DFT results

Compound  Space group  System  Theory  Result
Zr6RuOs2  I4/mcm, No. 140  -  r²SCAN  density 9.28 g/cm³; energy above competing phases 42 meV/atom; cohesive energy 6.67 eV/atom; states at Fermi level 0.76 per eV per atom
PdGaO2  P63/mmc, No. 194  -  phonons alone in r2SCAN, at 300 K  mean free path of electrons at 300 K in r2SCAN 43.2 nm
Cs2Au(107) slab  I4/mmm, No. 139  -  r2SCAN+rVV10  surface energy 0.17 J/m2
BaSn2P2  R-3m, No. 166  -  r2SCAN+rVV10  volume 27.4 Å³/atom
In4GaN5  I-4  (130) surface  r²SCAN  surface energy 2.00 J/m2
magnesium thiogallate  Fd-3m, No. 227  -  r2SCAN+rVV10  bulk modulus 84 GPa
Sr2CdBi2(130) slab  Cmc21, No. 36  -  r2SCAN+rVV10  surface energy 0.63 J/m2
VRuRh6Ir  Fmm2, No. 42  -  r²SCAN  density 13.00 g/cm³; energy above competing phases 35 meV/atom; cohesive energy 5.82 eV/atom; states at Fermi level 0.94 per eV per atom
SrCu2Se6  Pnnm  -  r2SCAN+rVV10  ratio of the second-greatest to the greatest of the three principal plasma energies 0.78; share of sunlight that a flat surface absorbs 60 %; transmittance of daylight through a film 200 nm thick 1 %; plasmonic quality −ε1/ε2 at 555 nm 0.00; reflectance at 555 nm 26 %; contrast of the reflectance between polarisations at 555 nm 3 points
Au4Be2Bi  Cmcm, No. 63  -  r²SCAN  formation energy -0.07 eV/atom
Ga2GeO5  P-1  -  HSE06  volume 10.6 Å³/atom
Na5Cd12In12  I-43m, No. 217  -  r²SCAN  shear modulus 13 GPa; Young's modulus 35 GPa
ZrW2N4  Pbcn, No. 60  -  r2SCAN, quasi-harmonic to first order  mean linear thermal expansion at 300 K by r2SCAN 3.9 10⁻⁶/K; mean linear thermal expansion from 300 to 1000 K by r2SCAN 5.0 10⁻⁶/K; mean Grüneisen parameter at 300 K by r2SCAN 1.26; thermal pressure coefficient at 300 K by r2SCAN 3.17 MPa/K
SrCuP3  P212121, No. 19  -  HSE06  calculated least direct gap 1.55 eV
CaHf5TiTaCo7Sb7As  R3m, No. 160  -  GGA-PBEsol  shear modulus 73 GPa; Young's modulus 184 GPa
AlS2  R3m, No. 160  -  G0W0@r2SCAN  inelastic mean free path of electrons at 5 eV by G0W0 1.0 nm; lifetime of holes at 2 eV by G0W0 1.7 fs; inelastic mean free path of holes at 2 eV by G0W0 0.9 nm